Calculated properties

Within MS1, the (101) face of Rh3Si (rhodium silicide) (space group I4/mcm, tetragonal) (6.5 Å film) is found to have a workfunction of 4.84 eV.

Ta3NbN4O4 (space group Cm, monoclinic) was studied in DFT (PBEsol), where its formation energy referenced to the C2/m phases of TaNO and NbNO equals 3.791 meV per atom.

The (100) surface of SrZn2AlSi (space group I4mm) (10.6 Å film) was studied in DFT-LDA, where its average DOS within approximately ±0.2 eV of the Fermi level equals 0.315 states/eV per atom.

Within HSE06 hybrid DFT, Rb2AgVSe4 (rubidium silver vanadium selenide) (space group Fddd, orthorhombic) is found to have a calculated minimum direct band gap of 2.134 eV.

Within r2SCAN meta-GGA, a neutral Hg vacancy (site 2 of 4) in CdHg4Zn3S8 (space group P3m1) (48-atom cell) is found to have a mean outward NN displacement Δr around the defect of -0.257 Å and a max. displacement of host atoms of 0.280 Å.

TiVC (space group I41md) was studied in r2SCAN meta-GGA, where its average DOS within approximately ±0.4 eV of the Fermi level equals 0.655 states/eV per atom.

Within HSE06 hybrid DFT, a Pb atom occupying an Al lattice site (Pb_Al) (12-fold site) in intermetallic Ti2Co3Al3 (space group P4mm, tetragonal) (1 in 12) is found to have an average DOS within approximately ±0.4 eV of the Fermi level of 0.393 states/eV per atom.

intermetallic Li2MgIn (space group Fm-3m, cubic) was studied in r2SCAN meta-GGA, where its average DOS within approximately ±0.4 eV of the Fermi level equals 0.273 states/eV per atom.

Within r2SCAN meta-GGA, intermetallic CaSc2Zn9 (space group C2/m, monoclinic) is found to have a lattice parameter a of 9.130 Å, a b-axis length of 5.271 Å, a unit-cell parameter c of 8.893 Å, a crystallographic density D_x of 5.939 g/cm3, a mean NN distance of 2.681 Å and a conventional-cell β of 110.1 °.

Within DFT (PBEsol), intermetallic Pd2Ni3 (space group R-3m, rhombohedral) is found to have a net magnetization of 0.53 μB per atom.

Within r2SCAN meta-GGA, ordered Zn0.5Cd0.5N6 (space group P1, triclinic) is found to have an average distance d_avg from Cd to the 4 nearest atoms of 2.266 Å.

A neutral vacancy on the N sublattice (V_N) in LaSc2NO2 (space group P-3m1, trigonal) (24-atom cell) was studied in TASK, where its average DOS within approximately ±0.4 eV of the Fermi level equals 0.319 states/eV per atom.